Relaxed structures from a DFT study of the Ga vacancy at the Ga core of the Frank partial of vacancy type in GaAs (F-43m)

They can include metastable forms and reference structures, such as a clean host or a free molecule. Learned potentials proposed many of the starting structures, and made any amorphous part.

The defect in the dipole's cell (As308Ga307, charge -1), relaxed in r2SCAN:
615
Lattice="21.3215 -21.2769 -1.8854 20.0624 21.2769 1.9412 0 0 16.0337" pbc="T T T"
As 23.973 -11.862 0.049
Ga 26.292 -11.014 0.027
As 26.295 -8.548 0.032
Ga 28.535 -7.535 0.007
As 33.064 -7.431 0.031
Ga 7.865 -6.649 0.043
Ga 35.278 -6.248 0.05
As 28.447 -5.086 0.022
Ga 24.017 -4.513 0.04
As 7.914 -4.177 0.031
Ga 30.641 -4.074 0.028
As 35.292 -3.726 0.048
Ga 10.276 -3.623 -0.032
Ga 3.357 -2.96 0.03
As 24.189 -2.088 0.039
Ga 26.511 -1.221 0.024
As 3.502 -0.474 0.042
As 37.73 -0.355 0.047
As 19.11 -18.343 0.09
Ga 21.494 -17.578 0.093
As 21.585 -15.114 0.071
Ga 23.942 -14.328 0.059
Ga 16.939 -14.108 0.075
As 16.998 -11.641 0.069
Ga 19.343 -10.948 0.064
Ga 12.426 -10.414 0.076
As 19.379 -8.498 0.062
As 12.442 -7.957 0.089
Ga 21.702 -7.746 0.052
Ga 14.809 -7.395 0.058
As 21.717 -5.301 0.052
As 14.843 -4.962 0.061
Ga 17.188 -4.329 0.066
Ga 37.652 -2.848 0.054
As 17.24 -1.91 0.089
Ga 19.557 -1.177 0.068
Ga 12.699 -0.597 0.095
Ga 14.953 2.118 0.216
As 12.597 1.735 0.869
Ga 9.471 7.582 1.785
Ga 31.787 0.967 1.86
As 7.36 6.192 1.938
As 14.092 7.661 1.924
As 9.532 10.043 1.875
As 16.31 11.027 1.949
Ga 11.683 11.352 1.911
Ga 27.458 -14.279 2.033
As 27.472 -11.774 2.038
Ga 29.68 -10.598 2.007
As 29.746 -8.126 2.025
Ga 25.142 -7.759 2.045
Ga 31.874 -6.755 2.035
As 25.134 -5.315 2.049
As 4.508 -3.842 2.032
Ga 6.895 -3.171 2.034
Ga 34.093 -2.864 2.034
Ga 23.015 -1.26 2.031
As 7.175 -0.655 2.023
As 34.063 -0.279 2.033
Ga 4.817 0.317 2.021
As 23.001 1.169 2.042
Ga 25.324 1.92 2.028
As 4.97 2.82 2.01
As 32.151 3.452 2.004
Ga 7.375 3.611 2.017
Ga 34.529 4.012 2.018
As 25.317 4.334 2.022
As 18.538 4.521 2.043
Ga 27.676 4.873 1.998
Ga 20.831 5.294 2.026
As 34.648 6.504 2.01
As 27.731 7.319 1.999
As 20.848 7.735 1.993
Ga 30.102 7.848 2.007
Ga 23.166 8.467 1.996
Ga 16.34 8.585 1.962
As 30.121 10.309 1.999
As 23.19 10.913 1.982
Ga 25.532 11.588 1.988
Ga 18.617 11.863 1.964
As 25.564 14.039 1.977
As 18.641 14.32 1.954
Ga 20.981 15.1 1.966
As 21.049 17.561 1.958
As 22.683 -18.407 2.101
Ga 17.933 -17.496 2.092
As 25.119 -15.143 2.066
As 18.06 -15.016 2.079
Ga 20.419 -14.279 2.076
As 20.476 -11.816 2.067
As 13.542 -11.349 2.069
Ga 22.811 -11.042 2.056
Ga 15.893 -10.724 2.072
As 22.835 -8.587 2.055
As 15.918 -8.272 2.073
As 8.957 -7.577 2.055
Ga 18.265 -7.624 2.066
Ga 11.306 -6.972 2.063
As 18.292 -5.187 2.07
As 11.321 -4.487 2.069
Ga 20.607 -4.452 2.057
Ga 27.373 -4.348 2.101
As 31.893 -4.195 2.068
Ga 13.729 -4.118 2.066
As 20.696 -2.018 2.053
As 27.641 -1.948 2.127
As 13.7 -1.722 2.074
Ga 16.078 -1.076 2.079
Ga 38.961 0.453 2.051
As 16.255 1.316 2.091
Ga 18.525 2.09 2.06
Ga 13.993 5.267 2.126
As 11.568 4.753 2.537
As 12.743 1.5 3.385
As 10.848 6.894 3.66
Ga 29.524 -1.657 3.823
Ga 12.897 8.289 3.904
As 12.891 10.724 3.92
As 15.151 14.254 3.94
As 17.51 17.597 3.948
As 19.979 20.875 3.949
Ga 26.273 -11.032 4.046
As 26.28 -8.574 4.049
As 12.444 -7.947 4.044
Ga 28.51 -7.571 4.039
As 33.07 -7.439 4.033
Ga 35.279 -6.246 4.05
As 35.283 -3.725 4.041
Ga 3.358 -2.965 4.029
Ga 19.558 -1.17 4.047
As 3.508 -0.479 4
Ga 1.17 0.395 3.995
As 30.547 0.512 3.978
Ga 35.36 0.508 4.023
Ga 21.868 2.008 4.045
Ga 15.04 2.113 4.027
As 8.554 2.615 4.045
As 35.617 3.04 4.028
Ga 3.75 3.655 3.995
As 28.731 4.088 4.049
As 21.92 4.444 4.035
Ga 31.12 4.446 4.023
Ga 24.234 5.174 4.036
Ga 17.434 5.345 4.045
As 31.205 6.913 4.014
Ga 33.567 7.465 4.016
As 24.275 7.607 4
As 17.441 7.779 3.986
Ga 26.619 8.246 3.982
Ga 19.74 8.58 3.997
As 26.644 10.687 3.985
As 19.752 11.03 3.975
Ga 29.015 11.237 4
Ga 15.134 11.777 3.951
Ga 22.08 11.789 3.983
As 22.123 14.247 3.972
Ga 24.477 14.959 3.983
Ga 17.472 15.13 3.955
Ga 19.878 18.398 3.957
As 19.108 -18.347 4.099
Ga 21.493 -17.585 4.105
As 21.58 -15.121 4.083
Ga 23.935 -14.339 4.074
Ga 16.936 -14.116 4.08
As 23.96 -11.875 4.063
As 16.995 -11.65 4.074
Ga 19.34 -10.955 4.071
Ga 12.432 -10.404 4.059
As 19.372 -8.506 4.069
Ga 21.694 -7.757 4.061
Ga 14.808 -7.376 4.083
Ga 7.858 -6.646 4.059
As 21.698 -5.316 4.063
As 28.509 -5.18 4.06
As 14.833 -4.938 4.093
Ga 23.995 -4.538 4.06
Ga 17.184 -4.326 4.074
As 7.899 -4.17 4.063
Ga 30.528 -3.811 4.083
Ga 37.644 -2.847 4.061
As 24.042 -2.11 4.082
As 17.241 -1.907 4.061
Ga 26.308 -1.273 4.059
Ga 12.702 -0.787 4.132
As 37.717 -0.353 4.051
Ga 8.248 0.111 4.148
As 26.38 1.118 4.063
As 19.563 1.261 4.089
As 15.169 4.507 4.086
Ga 10.266 -3.647 4.175
Ga 11.028 3.095 4.25
As 10.349 -1.227 4.815
Ga 28.609 1.785 4.792
Ga 9.555 7.343 5.783
As 9.594 9.897 5.825
As 7.348 6.154 5.899
As 13.994 7.531 5.937
Ga 11.681 11.334 5.916
Ga 27.492 -14.306 6.047
As 27.489 -11.8 6.036
Ga 29.716 -10.659 5.958
As 29.778 -8.185 6.006
Ga 31.889 -6.76 6.038
As 31.893 -4.255 6.048
As 4.472 -3.859 6.042
As 34.127 -0.339 6.039
Ga 4.669 0.338 6.03
Ga 31.911 0.842 6.008
Ga 25.221 1.902 6.048
As 4.953 2.822 5.998
As 32.148 3.389 6.023
Ga 7.376 3.604 6.017
Ga 34.517 4.005 6.03
As 25.339 4.332 6.033
Ga 27.673 5.038 6.029
Ga 20.815 5.285 6.04
As 34.644 6.496 6.024
As 27.711 7.438 6.014
As 20.86 7.728 5.998
Ga 30.107 7.862 6.013
Ga 16.253 8.517 5.98
Ga 23.175 8.469 6.003
As 30.13 10.32 6.007
As 23.191 10.912 5.99
As 16.284 10.981 5.961
Ga 25.537 11.567 5.996
Ga 18.596 11.84 5.975
As 25.563 14.025 5.99
As 18.63 14.303 5.963
Ga 20.973 15.091 5.972
As 21.048 17.554 5.962
As 22.693 -18.407 6.113
Ga 17.93 -17.497 6.099
As 25.136 -15.147 6.074
As 18.056 -15.016 6.088
Ga 20.415 -14.28 6.085
As 20.473 -11.816 6.076
As 13.531 -11.329 6.077
Ga 22.807 -11.041 6.067
Ga 15.89 -10.739 6.078
As 22.835 -8.584 6.065
As 15.916 -8.293 6.076
Ga 25.143 -7.753 6.054
As 8.971 -7.585 6.061
Ga 18.258 -7.633 6.074
Ga 11.355 -7.1 6.076
As 25.147 -5.307 6.057
As 18.278 -5.198 6.077
As 11.406 -4.67 6.083
Ga 20.59 -4.462 6.067
Ga 27.405 -4.358 6.059
Ga 13.741 -4.015 6.099
Ga 6.837 -3.172 6.064
Ga 34.077 -2.939 6.052
As 20.622 -2.028 6.075
As 27.727 -1.939 6.054
As 13.849 -1.569 6.138
Ga 22.926 -1.261 6.071
Ga 16.197 -1.033 6.082
As 6.925 -0.639 6.084
Ga 38.965 0.449 6.056
As 22.935 1.166 6.057
As 16.054 1.371 6.133
Ga 18.39 2.106 6.078
As 18.51 4.534 6.069
Ga 13.899 5.081 6.073
As 12.107 3.44 6.384
As 10.381 -1.191 7.342
Ga 28.606 1.8 7.267
As 10.703 6.875 7.839
Ga 12.828 8.215 7.931
As 12.87 10.679 7.928
As 15.141 14.249 7.946
Ga 26.285 -11.036 8.044
As 26.289 -8.58 8.048
Ga 28.536 -7.608 8.023
As 33.071 -7.447 8.045
As 28.517 -5.207 8.037
As 7.914 -4.177 8.048
Ga 30.55 -3.855 8.049
Ga 10.277 -3.623 7.985
Ga 3.356 -2.961 8.046
Ga 26.351 -1.257 8.039
Ga 8.335 0.207 7.962
Ga 1.167 0.395 8.033
As 30.533 0.476 8.027
As 26.389 1.131 8.038
As 8.586 2.824 8.044
As 35.615 3.035 8.035
Ga 3.769 3.653 8.004
As 28.732 4.096 8.017
As 21.921 4.448 8.043
Ga 31.122 4.452 8.017
Ga 24.23 5.181 8.021
As 31.206 6.916 8.017
Ga 33.564 7.479 8.022
As 24.271 7.613 8.016
As 17.448 7.779 7.982
Ga 26.615 8.252 8.039
Ga 19.746 8.577 7.993
As 26.64 10.689 8.015
As 19.751 11.025 7.981
Ga 29.011 11.233 8.01
Ga 15.111 11.764 7.954
Ga 22.078 11.783 7.991
As 22.113 14.239 7.981
Ga 24.464 14.946 7.989
Ga 17.465 15.127 7.961
As 17.51 17.598 7.953
Ga 19.882 18.4 7.964
As 20.002 20.878 7.955
As 19.107 -18.346 8.105
Ga 21.491 -17.582 8.108
As 21.581 -15.119 8.088
Ga 23.937 -14.337 8.075
Ga 16.938 -14.111 8.093
As 23.967 -11.874 8.066
As 16.995 -11.645 8.086
Ga 19.339 -10.953 8.081
Ga 12.425 -10.417 8.094
As 19.371 -8.504 8.078
As 12.44 -7.96 8.106
Ga 21.692 -7.755 8.068
Ga 14.806 -7.398 8.075
Ga 7.865 -6.65 8.06
Ga 35.276 -6.256 8.066
As 21.698 -5.312 8.069
As 14.837 -4.965 8.078
Ga 23.997 -4.537 8.057
Ga 17.181 -4.331 8.083
As 35.287 -3.734 8.063
Ga 37.644 -2.852 8.069
As 24.071 -2.107 8.056
As 17.218 -1.912 8.106
Ga 29.494 -1.701 8.058
Ga 19.525 -1.173 8.086
Ga 12.701 -0.597 8.112
As 3.502 -0.475 8.058
As 37.716 -0.357 8.061
Ga 35.359 0.504 8.054
As 19.561 1.258 8.056
Ga 21.862 2.014 8.061
As 15.111 4.524 8.118
Ga 17.391 5.347 8.08
Ga 14.954 2.118 8.235
Ga 10.729 4.366 8.159
As 12.599 1.735 8.887
Ga 9.471 7.574 9.802
As 14.088 7.667 9.939
As 9.534 10.031 9.891
Ga 11.684 11.344 9.927
Ga 29.687 -10.617 10.029
As 29.766 -8.158 10.043
Ga 27.407 -4.365 10.027
As 31.898 -4.265 10.046
As 4.508 -3.841 10.049
As 27.712 -1.943 10.04
As 7.176 -0.655 10.039
Ga 4.817 0.316 10.037
Ga 31.86 0.96 10.049
As 4.97 2.819 10.026
As 32.151 3.45 10.04
Ga 7.375 3.609 10.033
Ga 34.531 4.014 10.038
As 25.302 4.348 10.042
Ga 20.83 5.296 10.049
As 7.359 6.187 9.954
As 34.646 6.504 10.028
As 27.727 7.333 10.028
As 20.848 7.737 10.013
Ga 30.103 7.842 10.026
Ga 23.165 8.469 10.019
Ga 16.338 8.586 9.979
As 30.121 10.304 10.016
As 23.19 10.914 10.002
As 16.305 11.029 9.965
Ga 25.533 11.585 10.011
Ga 18.614 11.863 9.981
As 25.564 14.037 9.997
As 18.638 14.319 9.971
Ga 20.979 15.099 9.982
As 21.048 17.56 9.974
As 22.681 -18.408 10.117
Ga 17.934 -17.496 10.108
As 25.118 -15.146 10.083
As 18.061 -15.016 10.096
Ga 20.42 -14.28 10.093
Ga 27.459 -14.285 10.051
As 20.476 -11.816 10.083
As 27.474 -11.784 10.055
As 13.541 -11.35 10.087
Ga 22.811 -11.043 10.072
Ga 15.891 -10.726 10.09
As 22.837 -8.587 10.068
As 15.915 -8.274 10.09
Ga 25.146 -7.757 10.052
As 8.956 -7.578 10.071
Ga 18.26 -7.627 10.083
Ga 11.305 -6.973 10.081
Ga 31.892 -6.766 10.051
As 25.148 -5.31 10.054
As 18.283 -5.191 10.087
As 11.32 -4.487 10.087
Ga 20.596 -4.455 10.074
Ga 13.727 -4.118 10.084
Ga 6.896 -3.171 10.05
Ga 34.064 -2.923 10.059
As 20.653 -2.019 10.071
As 13.698 -1.722 10.095
Ga 22.953 -1.249 10.051
Ga 16.074 -1.076 10.104
As 34.076 -0.31 10.052
Ga 38.957 0.451 10.064
As 22.988 1.177 10.062
As 16.253 1.316 10.112
Ga 25.309 1.939 10.06
Ga 18.523 2.091 10.084
As 18.538 4.522 10.063
Ga 27.655 4.893 10.053
Ga 13.993 5.271 10.143
As 11.568 4.753 10.553
As 12.742 1.499 11.404
As 10.847 6.893 11.68
Ga 12.894 8.291 11.924
As 12.886 10.726 11.943
Ga 28.51 -7.575 12.03
As 28.506 -5.186 12.029
Ga 30.531 -3.831 12.008
Ga 3.358 -2.963 12.045
As 24.046 -2.11 12.043
As 3.507 -0.478 12.016
Ga 1.169 0.395 12.01
Ga 15.039 2.115 12.046
As 35.618 3.042 12.046
Ga 3.749 3.652 12.011
As 31.206 6.911 12.035
Ga 33.566 7.463 12.037
As 24.276 7.607 12.023
As 17.438 7.78 12.004
Ga 26.623 8.238 12.021
Ga 19.738 8.581 12.017
As 26.645 10.681 12.01
As 19.75 11.031 11.992
Ga 29.015 11.236 12.017
Ga 15.131 11.777 11.97
Ga 22.078 11.789 12.002
As 22.122 14.247 11.99
As 15.147 14.254 11.961
Ga 24.476 14.96 12
Ga 17.468 15.129 11.973
As 17.508 17.597 11.963
Ga 19.876 18.397 11.973
As 19.976 20.874 11.963
As 19.109 -18.345 12.116
Ga 21.493 -17.584 12.122
As 21.58 -15.12 12.101
Ga 23.935 -14.34 12.09
Ga 16.938 -14.114 12.099
As 23.959 -11.875 12.079
As 16.997 -11.648 12.091
Ga 19.341 -10.954 12.088
Ga 26.272 -11.033 12.058
Ga 12.431 -10.405 12.076
As 26.279 -8.576 12.059
As 19.373 -8.505 12.085
As 12.443 -7.947 12.061
Ga 21.695 -7.756 12.073
Ga 14.807 -7.376 12.101
As 33.071 -7.443 12.063
Ga 7.858 -6.646 12.075
Ga 35.279 -6.249 12.077
As 21.699 -5.315 12.074
As 14.833 -4.938 12.111
Ga 23.997 -4.537 12.055
Ga 17.184 -4.326 12.095
As 7.899 -4.17 12.08
As 35.285 -3.727 12.066
Ga 37.645 -2.848 12.077
As 17.241 -1.907 12.088
Ga 26.313 -1.269 12.059
Ga 19.559 -1.17 12.082
As 37.722 -0.354 12.066
As 30.579 0.485 12.086
Ga 35.368 0.511 12.051
As 26.409 1.12 12.06
As 19.565 1.261 12.113
Ga 21.872 2.006 12.075
As 8.553 2.615 12.062
As 28.738 4.064 12.074
As 21.92 4.443 12.059
Ga 31.123 4.444 12.068
As 15.167 4.51 12.104
Ga 24.232 5.174 12.068
Ga 17.432 5.346 12.064
Ga 10.266 -3.647 12.193
Ga 29.531 -1.671 12.208
Ga 12.702 -0.787 12.153
Ga 8.248 0.111 12.165
Ga 11.026 3.095 12.266
As 10.348 -1.227 12.833
Ga 28.633 1.77 12.865
Ga 9.556 7.341 13.807
As 7.348 6.154 13.918
As 9.594 9.895 13.855
Ga 11.681 11.331 13.948
Ga 29.709 -10.642 13.981
As 29.758 -8.154 14.025
Ga 27.374 -4.34 13.987
As 31.896 -4.197 14.025
As 27.673 -1.945 13.965
Ga 4.668 0.338 14.047
As 4.953 2.822 14.016
Ga 7.376 3.604 14.035
As 34.647 6.497 14.043
As 27.719 7.398 14.044
As 13.992 7.533 13.956
As 20.86 7.728 14.017
Ga 30.104 7.865 14.031
Ga 16.251 8.518 13.998
Ga 23.175 8.467 14.024
As 30.127 10.321 14.023
As 23.191 10.911 14.008
As 16.283 10.982 13.979
Ga 25.537 11.569 14.015
Ga 18.595 11.841 13.992
As 25.563 14.026 14.007
As 18.63 14.304 13.98
Ga 20.973 15.092 13.989
As 21.047 17.555 13.978
As 22.694 -18.405 14.13
Ga 17.933 -17.494 14.118
As 25.137 -15.144 14.091
As 18.059 -15.014 14.106
Ga 20.416 -14.278 14.102
Ga 27.493 -14.301 14.065
As 20.475 -11.814 14.093
As 27.487 -11.791 14.053
As 13.534 -11.325 14.094
Ga 22.808 -11.039 14.083
Ga 15.892 -10.735 14.095
As 22.834 -8.584 14.079
As 15.92 -8.289 14.093
Ga 25.14 -7.753 14.061
As 8.97 -7.584 14.077
Ga 18.264 -7.628 14.091
Ga 11.354 -7.1 14.093
Ga 31.875 -6.758 14.055
As 25.135 -5.31 14.062
As 18.288 -5.194 14.094
As 11.407 -4.67 14.1
Ga 20.602 -4.458 14.084
Ga 13.741 -4.014 14.117
As 4.471 -3.856 14.058
Ga 6.836 -3.172 14.081
Ga 34.111 -2.888 14.076
As 20.669 -2.026 14.093
Ga 22.992 -1.271 14.089
Ga 16.199 -1.033 14.106
As 6.925 -0.639 14.1
As 34.144 -0.313 14.061
Ga 38.969 0.45 14.073
As 22.963 1.158 14.074
Ga 25.256 1.885 14.061
Ga 18.391 2.106 14.099
As 32.154 3.388 14.06
Ga 34.516 4.005 14.052
As 25.35 4.318 14.052
As 18.509 4.533 14.088
Ga 27.698 4.983 14.076
Ga 13.897 5.083 14.09
Ga 20.814 5.284 14.062
As 13.85 -1.569 14.159
Ga 31.893 0.835 14.172
As 16.055 1.371 14.152
As 12.105 3.443 14.4
As 10.38 -1.191 15.36
Ga 28.772 1.619 15.353
As 10.704 6.873 15.861
As 30.547 0.02 16.032
Ga 8.334 0.206 15.98
As 26.452 1.152 16.049
Ga 3.769 3.655 16.021
As 28.773 3.988 16.038
Ga 31.133 4.475 16.034
Ga 24.238 5.168 16.037
As 31.206 6.932 16.033
Ga 33.566 7.482 16.04
As 24.275 7.603 16.032
As 17.448 7.779 15.999
Ga 12.829 8.212 15.954
Ga 19.745 8.578 16.01
As 12.873 10.676 15.953
As 26.641 10.684 16.029
As 19.751 11.026 15.997
Ga 29.01 11.234 16.026
Ga 15.113 11.763 15.974
Ga 22.078 11.784 16.007
As 15.144 14.248 15.969
As 22.113 14.24 15.997
Ga 24.463 14.949 16.004
Ga 17.468 15.128 15.98
As 17.512 17.599 15.97
Ga 19.884 18.401 15.98
As 20.004 20.879 15.971
Ga 1.167 0.397 16.051
Ga 35.376 0.501 16.078
As 19.572 1.255 16.07
Ga 21.876 2.004 16.073
As 8.586 2.824 16.062
As 35.623 3.035 16.053
As 21.927 4.44 16.059
As 15.109 4.523 16.134
Ga 17.389 5.347 16.097
Ga 26.619 8.245 16.05
Ga 10.728 4.364 16.178
